Computed values

Calculations on Al3InP2Sb2 in R3m (+1.5% biaxial strain in the (0001) plane, other dimensions held) with r2SCAN+D4+SOC yield a strain energy per atom of 5.641 meV per atom and an average in-plane stress (tensile positive) of 2.256 GPa.

Calculations on Pb4SSe2Te in P4/mmm (+1% biaxial strain in the (001) plane) with GFN1-xTB (tight binding) yield a strain energy per atom of 4.671 meV per atom and an average in-plane stress (tensile positive) of 2.811 GPa.

Calculations on 3R-CuO2Y (-1% uniaxial strain along [11-20]) with r2SCAN+D3(BJ) yield a strain energy per atom of 0.736 meV per atom and a uniaxial stress (+ tensile, − compressive) of -1.558 GPa.

Calculations on In2GaF5 in I4mm (-1% uniaxial strain along [110]) with r2SCAN+rVV10 yield a strain energy per atom of 0.060 meV per atom and a uniaxial stress (+ tensile, − compressive) of -0.100 GPa.

With DFT (r2SCAN), we obtain for AlCuMg2Se4 in I-42m (+3% biaxial strain in the (100) plane) a strain energy per atom of 7.916 meV per atom and an average in-plane stress (tensile positive) of 1.733 GPa.

With MACE-MPA-0 (machine-learned potential), we obtain for Al3Ti4 in P6/mmm (+3% shear strain between [1-100] and [0001]) a strain energy per atom of 2.423 meV per atom and a shear component of the stress tensor of 1.554 GPa.

With DFT (r2SCAN), we obtain for H5KRb4 in R-3m (-1% biaxial strain in the (0001) plane) a strain energy per atom of 0.410 meV per atom and an average in-plane stress (tensile positive) of -0.256 GPa.

With SCAN+rVV10, we obtain for In5AlAs2Sb4 in P3m1 (-2% biaxial strain in the (0001) plane) a strain energy per atom of 8.387 meV per atom and an average in-plane stress (tensile positive) of -2.077 GPa.